Calculated properties

crystal; symmetry; system; method; remark; result
Ni in place of one Pd atom 1.9 Å below the Pd(100) surface; -; -; BEEF-vdW on rescaled rev-vdW-DF2 geometries; "the same calculation in rev-vdW-DF2 missed its lab check on pure metals; reference state: magnetic, but relaxed without spin"; segregation energy relative to the equivalent site 3.9 Å below the surface (negative if this site is favored) 0.06 eV
H-passivated Si(100)-2×1 with each dimer atom bonded to one H; -; reaction Si-H* + HfCp2Cl2 → Si-Cl* + HfH(C5H5)2Cl (HfCp2Cl2 = dichlorobis(cyclopentadienyl)hafnium), 1.18 nm² cell; rev-vdW-DF2//r2SCAN+rVV10; r2SCAN+rVV10 missed its lab check on barriers; "activation barrier relative to the adsorbed state 1.27 eV; saddle-point energy relative to the isolated reactants 0.74 eV"
vapor-phase ligand metathesis of Al(CH3)2Cl with AlH(CH3)2 giving AlH(CH3)Cl and Al(CH3)3; -; -; ωB97X-D3(BJ); -; "distance between the newly bonded Al and H atoms in the first product 1.58 Å; MBO of the newly formed Al–H bond in product 1 0.95; charge on Al in the first product from Hirshfeld population analysis 0.55 e; new Al–C bond length in the second product 1.96 Å; Mayer bond order (MBO) of the newly formed Al–C bond in the second product 1.05; Hirshfeld charge on Al in the second product 0.59 e"
the aqueous equilibrium [Cu(H2O)6]²⁺ + C2H3N ⇌ [Cu(C2H3N)(H2O)5]²⁺ + H2O; -; ligand, in any protonation state: acetonitrile; r2SCAN-D4/SMD//B3LYP-D4 with no outer waters; "the same calculation in ωB97M-V/SMD missed its lab check; the method's mean absolute error on like measurements is 8.8 log units"; common logarithm of the equilibrium binding constant at 25 °C 0.6
adsorbed PH3 on a hydroxylated wurtzite ZnO(10-10) slab with 3.0 terminal OH, 3.0 bridging OH and 3.0 H2O per square nanometre; -; coverage 0.75 per nm², intact; ωB97M-V//r2SCAN+rVV10; not checked against measurements; Ead (negative values indicate attraction to the surface) -0.34 eV
bare W(110); -; "reaction HfCl4 → HfCl3* + Cl* at a full inhibitor layer of acetylacetone (enol) (bound by Hacac → C5H7O2* + ½ H2; 2.7 per nm²), less one molecule per cell,, 1.48 nm² cell, gas at 10 Pa"; transition-state theory on optB88-vdW//r2SCAN+rVV10; "not checked against measurements; the product can fall back, so it assumes a further step that takes 1 s; with estimated vibrations"; "base-10 logarithm of the per-site net rate in s⁻¹ at 150 °C, assuming no competing reactions -1.2; base-10 logarithm of the per-site net rate in s⁻¹ at 250 °C, assuming no competing reactions -0.9; base-10 logarithm of the per-site net rate in s⁻¹ at 350 °C, assuming no competing reactions -0.7"
bond-breaking step that turns adsorbed CHOH into adsorbed HCO plus hydrogen adatom on Al/Sc-terminated Al3Sc(111); -; -; r2SCAN+rVV10//rev-vdW-DF2; not checked against measurements; surface reaction energy ΔE, each adsorbate in its own cell -0.61 eV
monoclinic HfO2; P21/c; La on Hf's site; r2SCAN with HSE06 band edges + a polaron self-interaction correction; "a charge may not be stable; such peaks were too low in GaN; this method missed its lab check on levels"; photoluminescence peak energy for radiative recombination of a conduction-band electron with the defect in charge state 0 3.66 eV
EtNH2 adsorbed on a free monolayer of MoS2; -; coverage 0.72 per nm², intact; RPBE-D3//r2SCAN+rVV10; not checked against measurements; Ead (negative values indicate attraction to the surface) -0.33 eV
silanol-terminated (101) alpha-cristobalite SiO2 with 4.9 Q³ Si-OH sites per nm²; -; ordered monolayer of the aminosilane C10H12F5NSi (O-H* + R-SiMe2(NMe2) → O-SiMe2R* + HNMe2, R = pentafluorophenyl), 2.45 molecules per nm², 2 per cell; r2SCAN+rVV10 on rev-vdW-DF2 geometries; not checked against measurements; grafting energy per molecule from the vapour onto the ungrafted surface (favourable when negative) -1.12 eV
a-InGaZnO4 at a low density of 4.75 g/cm³; -; "O atom (neighbours Ga at 1.92 Å (which has 3 O), Zn at 2.09 Å (4 O), In at 2.22 Å (4 O), In at 2.25 Å (5 O); 2.49 Å from the defect) at an O vacancy holding one H (charge +1; as H on metal; the missing O was bonded to 2 In and 1 Ga; nearest metals Ga at 1.7 Å, In at 2.0 Å, In at 2.4 Å, Ga at 3.3 Å and Zn at 3.8 Å)"; LAK ΔSCF on r2SCAN geometries; "not checked against measurements; a learned potential made the glass; without the cell's charged background, about 0.2 eV higher per unit of positive charge"; O 1s chemical shift in binding energy, referenced to the average of all O sites in the defect-free film 0.58 eV
CH3NH* → CH3* + NH* on Al-terminated RuAl(100); -; -; r2SCAN+rVV10//rev-vdW-DF2; not checked against measurements; surface reaction energy ΔE, each adsorbate in its own cell 0.06 eV
α-Al2O3 (0001) (hydroxylated, bridging OH: 15.3 nm⁻²); -; "surface Al atom (bonded to 5 O; 1.4 Å below the adsorbate-free surface's top heavy atom) beside intact adsorbed MoF6, coverage 0.73 per nm²"; PBEsol ΔSCF on r2SCAN+rVV10 geometries; "its lab check passed, but had no case like this; its calibration, in a metal, may not carry over; a bond of the surface opens"; Al 2p3/2 XPS binding energy referred to the vacuum level of the surface before adsorption and calibrated to a single measured peak 77.75 eV
monoclinic As2Se3; P2_1/c; C_Se defect, on the 4e site with 2 As neighbours at a mean 2.41 Å; DD-RSH-CAM; "a further charge may be stable; a lower state may be missing"; "most positive thermodynamically stable charge state 0.00 e; lower end of the stable charge-state range -2 e"
bare Rh(111); -; Hf atom (bonded to 4 N, and to 3 Rh of the surface) of intact adsorbed Hf(NMe2)4, coverage 1.01 per nm²; r2SCAN+rVV10; -; "minimum Hf–N bond length 2.08 Å; longest Hf-N bond distance 2.14 Å; shortest Hf(adsorbate)–Rh(surface) bond length 2.76 Å; d_max(Hf–Rh) to the surface 2.82 Å; height along the surface normal, measured from the adsorbate-free slab's topmost heavy atom 2.5 Å"
gas-phase reaction Ir(OAc)3 → Ir(OAc)2 + OAc; -; -; a collision-limit estimate on ωB97M-V//PBE0-D3(BJ); not checked against measurements; "maximum possible log10 k∞ at 200 °C, k∞ in s⁻¹ -16.0; maximum possible log10 k∞ at 300 °C, k∞ in s⁻¹ -9.7; maximum possible log10 k∞ at 400 °C, k∞ in s⁻¹ -5.3"
perovskite SrTiO3 with 1 Al for Ti and 1 Nb for Ti in 8 formula units; -; lowest arrangement found, stress-free, space group Pm; r2SCAN+rVV10; not checked against measurements; "⟨Al–X⟩ bond length 1.934 Å; length of the shortest bond to any aluminum atom 1.932 Å; effective coordination number (ECoN) of Al 6; greatest distance of any Al atom from its ideal site 0.02 Å; greatest distance of any O atom from its ideal site 0.28 Å"
AlMe2(OiPr) adsorbed on Si0.5Ge0.5(100)-(2×1), with one H on each dimer atom; -; coverage 0.82 per nm², reacted: its O on 1 Si, its Al on 1 Ge, inserted into a surface bond, and in the surface 1 Ge-Si bond opened; rev-vdW-DF2//r2SCAN+rVV10; "not checked against measurements; one random arrangement of the alloy; counts from the monomer, though the vapour can be largely dimers; other products may be lower"; reactive adsorption energy relative to the gas-phase molecule (negative = exothermic) -1.07 eV
gaseous GaMe2(SiMe3)⁺; -; doublet, cation of: dimethyl(trimethylsilyl)gallium; ωB97X-D3(BJ); -; energy of zero-point vibrations 4.994 eV
an O vacancy near the interface of amorphous HfO2 on amorphous InGa3Zn2O8; -; 0.7 Å into the amorphous InGa3Zn2O8 from interface 2, at a site bonded to 1 Ga + 1 Hf + 1 Zn; TASK; "one site in one model; a metastable level in HSE06; the glass itself may hold the carrier; the same calculation in HSE06 missed its lab check"; defect level (+1/0) above EV of a-InGa3Zn2O8 2.08 eV
N dangling bond (backed by two Si) with added H near the interface of SiO2 on Si3N4 (model 2); -; 0.9 Å into the amorphous Si3N4 from interface 2; HSE06; "one site in one model; a lower structure may be missing; not checked against measurements"; "hydrogen binding energy (positive when bound, relative to the free atom) for a charge-conserving reaction at q = 0 4.89 eV; energy released on binding a free H atom, with the Fermi level at the valence-band maximum of amorphous Si3N4 4.89 eV; hydrogen binding energy (positive when bound, relative to the free atom) for a midgap Fermi level in amorphous Si3N4 3.66 eV; binding energy Eb referenced to an isolated H atom, positive for a bound state, for the Fermi level at the conduction band minimum of amorphous Si3N4 1.44 eV"
aqueous conversion of [Hg(NH2OH)(H2O)5]²⁺ (distorted octahedral, singlet, ligand bound by 1 amine N, protonated at O on N) to [Hg(NH2OH)(H2O)3]²⁺ (tetrahedral, singlet, ligand bound by 1 amine N, protonated at O on N); -; "balanced by liquid water; ligand, in any protonation state: hydroxylamine"; LC-ωPBE-D3(BJ)/SMD//B3LYP-D4 with no outer waters; not checked against measurements; ΔG⦵ at 25 °C -2.1 kJ mol⁻¹
nitrogen-on-oxygen substitutional defect in amorphous indium-gallium-zinc oxide (In:Ga:Zn molar ratio of 2:1:2); -; at an O site originally bonded to Zn at 2.03 Å, Zn at 2.08 Å, In at 2.11 Å, In at 2.25 Å; r²SCAN; "a learned potential made the glass; not checked against measurements, and a related check on crystals missed; a single hole may be bound too weakly; one site in one model; in a larger cell the conduction band may take its electrons"; "(+1/0) charge transition level below the CBM 0.50 eV; (+1/0) charge transition level above the VBM 0.76 eV"
a free-standing (100) film of 8 cation layers cut from polar orthorhombic (Pca21) ZrO2; -; polar axis c, with 2 × (O replaced by 2 F) on each face per 26 Å² cell; HSE06 on r2SCAN+rVV10 geometries; not checked against measurements; "γ_surf (mean of both faces, relative to the crystal and free HF and H2O at 0 K) -1.11 J m-2; formation energy relative to bulk monoclinic P21/c and gas-phase HF and H2O at 0 K -159.8 meV per cation; energy of the parent bulk crystal relative to the bulk monoclinic (P21/c) phase 62.7 meV per cation; formation energy of the F-substituted slab from the clean slab and HF with loss of H2O, per O replaced by 2 F (negative if favourable) -1.998 eV; absolute vacuum-level difference between the two surfaces 0.00 eV; ΔIP vs. bare film (bulk VBM reference, mean of both surfaces) 1.71 eV"
GeS2 glass; -; one He atom, at one cell's bottleneck, centred 2.25 Å from the nearest atom of the undisturbed glass, closest contact He to S 2.66 Å; PBE0-D3(BJ) on r2SCAN+rVV10 geometries; "not checked against measurements; a learned potential made the glass"; "activation energy for permeation, from the gas phase to the top of the easiest path through the glass 0.27 eV; diffusion barrier (highest point on the lowest-barrier path through the glass, relative to the lowest-energy site) 0.31 eV"
gas-phase dissociative ionization e⁻ + InMe2(Me-amd) → InMe2⁺ + Me-amd + 2 e⁻; -; Me-amd: N,N'-dimethylacetamidinato; ωB97M-V//ωB97X-D3(BJ); not checked against measurements; Eth (thermochemical, 0 K) 9.46 eV
wz-AlN with Zr and compensating vacancies on 6.25% and 2.08% of the cation lattice sites, respectively; -; stress-free, one quasi-random Al44Zr3N48 cell, single domain; PBEsol; not checked against measurements; "C11 343 GPa; C12 139 GPa; C13 111 GPa; C33 290 GPa; C44 104 GPa"
zinc-blende BP; -; Hf_B defect, charge +1, Hf relaxed off the site; HSE06; from a small supercell, whose images affect the defect strongly; "Hf self-force constant along the softest principal axis 9.9 eV/Å²; Hf self-force constant in the principal direction of intermediate stiffness 31.5 eV/Å²; on-site IFC of Hf (stiffest axis) 31.5 eV/Å²"
CH3C(CH2)C(CH2)CH2* on mixed Ru/Si-terminated RuSi(110) (CsCl structure); -; -; r2SCAN+rVV10//rev-vdW-DF2; the same calculation in rev-vdW-DF2 missed its lab check; E_form using CH4 gas and H2 gas as references 5.79 eV
Pt; Fm-3m; Hf on Pt's site at the coherent twin boundary on (111); PBEsol on r2SCAN geometries; not checked against measurements; "segregation energy at the site closest to the fault plane (negative = bound) -0.041 eV; minimum segregation energy among sites near the fault, negative if attractive -0.099 eV"
one S atom replacing one Si atom 4.1 Å under the Si-terminated (10-12) face of NbSi2; -; -; r2SCAN+rVV10 on rescaled rev-vdW-DF2 geometries; the same calculation in rev-vdW-DF2 missed its lab check on pure metals; energy to replace one silicon atom with sulfur, using gaseous H2S minus H2 as the source and solid silicon as the sink 0.40 eV
Mo/N-terminated β-Mo2N(001) with adsorbed MoI3; -; -; detailed balance with unit sticking on RPBE//rev-vdW-DF2; "the same calculation in rev-vdW-DF2 missed its lab check on binding energies; some starts fell apart, so it may be short-lived"; "common logarithm of the desorption rate coefficient k_des in s⁻¹ at 200 °C -16.5; common logarithm of the desorption rate coefficient k_des in s⁻¹ at 300 °C -10.5; common logarithm of the desorption rate coefficient k_des in s⁻¹ at 400 °C -6.4"